First-principles data

With r²SCAN+D3(BJ)-ATM, we obtain for a neutral As vacancy in Nb4AsP3 [Pc] (32-atom cell) (remark: doubtful) a calculated HOMO-LUMO gap of 0.000 eV.

With HSEsol, we obtain for the neutral Pd vacancy in AlPd$_{6}$Ba$_{2}$B [C2/m, No. 12] (30-atom supercell) a density of electronic states g(E) within roughly 0.4 eV on either side of the Fermi level of 0.320 states/eV per atom.

With r²SCAN+SOC, we obtain for the Au$_{5}$ScY$_{4}$(110) surface [P4/mmm, No. 123] (9.9 Å thick film) a calculated E$_{gap}$ of 0.00 eV.

Calculations on the neutral Hf vacancy (next to 3 S and 3 Se) in VHf$_{2}$S$_{3}$Se$_{3}$ [P1, No. 1] (36-atom supercell) with HSE06+D3(BJ) yield a density of electronic states g(E) within roughly 0.4 eV on either side of the Fermi level of 0.113 states/eV per atom, a M$_{tot}$ per cell of 0.001 Bohr magnetons and a largest atomic spin magnetic moment of 1.059 Bohr magnetons.

With r²SCAN, we obtain for neutral O in an interstitial position in In$_{2}$Ti$_{6}$N [P$\bar{3}$m1, No. 164] (27-atom supercell) a maximum host-atom displacement Δr$_{max}$ of 0.253 Å.

With PBEsol+D3(BJ), we obtain for the BiIn$_{3}$Se(100) surface [P2$_{1}$/m, No. 11] (19.5 Å thick film) a work function φ of 4.40 eV.

With BEEF-vdW, we obtain for CrTiZrN3 [I4mm] (remark: doubtful: it includes the strain energy of another functional's geometry) an E$_{f}$ of -1.21 eV per atom.

With BLYP, we obtain for Bi incorporated on the Sb sublattice in Sc$_{2}$AsSb [P6$_{3}$/mmc, No. 194] (substituted fraction x = 1/8) (remark: doubtful: it includes the strain energy of another functional's geometry) a substitution energy of 0.61 eV.